Calculated properties

Within ωB97X-D3(BJ), the ReF6 + N2H4 → Re(NH2NH)F5 + HF protolysis transition state in the gas phase (doublet pathway) is found to have a magnitude of the imaginary frequency of 940 cm-1, a total Hirshfeld charge on the first reactant's atoms of -0.55 e and a net spin population on the first reactant's atoms of 1.00.

the transition state of the gas-phase ligand exchange Ti(CH3CH(CH3)O)4 + SiH2Cl2 → Ti(CH3CH(CH3)O)3Cl + SiH2ClOCH(CH3)2 (singlet path) was studied in ωB97X-D3(BJ), where its magnitude of the imaginary frequency equals 71 cm-1 and its total Hirshfeld charge on the first reactant's atoms equals 0.16 e.